Simulation summary

Nb2SiSb3 [P-4m2]; PBEsol; ρλ figure of merit for basal-plane transport: 24.79 10⁻¹⁶ Ω m²; ρλ along the c-axis: 39.27 10⁻¹⁶ Ω m²; Voigt-Reuss-Hill Poisson ratio ν_VRH: 0.292
ordered Mg0.2Cd0.8Se [I-4]; r2SCAN+D4; mean atomic volume: 28.0 A^3/atom
Mo3V2Nb4 [P-3m1]; r2SCAN; computed band gap: 0.00 eV
K4HClBr2 [P2/m]; r2SCAN+D4; mean atomic volume: 31.7 A^3/atom
CuAu3 [P63/mmc]; PBEsol+SOC; density of states within about 0.2 eV of the Fermi energy: 0.304 states/eV per atom
ordered In0.2Al0.8N [I-4m2]; r2SCAN (remark: without LO-TO splitting); highest optical phonon frequency at Γ: 828 cm⁻¹
RhAlF6 [R-3], uniaxial [1-100] strain of -1.5%; PBEsol; energy relative to the unstrained structure: 0.525 meV per atom; applied uniaxial stress (σ > 0 for tension): -1.002 GPa
Tl2LaAcSe2S2 [P2/m], [010], [100] shear strain component = +2.25%; r2SCAN; computed min. direct gap: 2.398 eV
PtRhZr [P63/mmc]; vdW-DF-cx; mean atomic volume: 16.3 A^3/atom
MnMgC2O6 [R-3], -1.5% (10-10) biaxial strain; HSE06; magnetization M: 0.50 μB per atom
VCrNbC3 [C2]; r2SCAN (remark: doubtful); highest phonon frequency at q = 0 for the cell used in the calculation: 782.1 cm⁻¹
Mg3ZnS3Se [R3m], (11-20) biaxial strain, ε∥ = +1.5%, ε⊥ = 0; PBEsol (remark: without LO-TO splitting); highest optical phonon frequency at Γ: 376 cm⁻¹
CaHOF [R3m], -0.8% (0001) biaxial strain; optB88-vdW; energy relative to the unstrained structure: 0.703 meV per atom; half-trace of the in-plane stress tensor (compression negative): -1.096 GPa
HfZrO4 [P21/c]; rSCAN; computed min. direct gap: 4.203 eV
ordered Zn0.75Hg0.25Se [Amm2]; r2SCANh; computed band gap: 1.55 eV
SnGe7Si4 [P1]; HISS+SOC; mean atomic volume: 22.4 A^3/atom
Sn2MgBeAs4 [I-4]; PET-OMat-S+D3(BJ) (machine-learned potential); Voigt–Reuss–Hill shear modulus: 28.22 GPa; Young's modulus E in the Hill approximation: 72.80 GPa; c11: 78.84 GPa; c12: 47.15 GPa; c13: 44.76 GPa; c33: 88.81 GPa
ZrHfNb2N4 [P3m1]; PBEsol; density of states within about 0.2 eV of the Fermi energy: 0.311 states/eV per atom; Voigt–Reuss–Hill shear modulus: 169.0 GPa; Young's modulus E in the Hill approximation: 427.4 GPa; c11: 544.3 GPa; c12: 168.5 GPa; c13: 181.2 GPa
WReSe2Te2 [P3m1]; r2SCAN+rVV10; lowest Γ-point phonon frequency excluding acoustic modes (imaginary reported as negative): 21.50 cm⁻¹
HfCaF6 [C2/m]; PBEsol; total (electronic + ionic) dielectric constant: 5.6
InGa2AlAs4 [Pmm2]; PBEsol; mean atomic volume: 24.0 A^3/atom
Ga2Tl2SSe3 [R3m]; optB86b-vdW (remark: doubtful: it includes the strain energy of another functional's geometry); enthalpy of formation: -0.32 eV per atom
Ga2PtHf [Cmcm]; SCAN; density of states within about 0.4 eV of the Fermi energy: 0.339 states/eV per atom
RuMoBaAs2 [I-4m2]; SCAN; density of states within about 0.2 eV of the Fermi energy: 0.853 states/eV per atom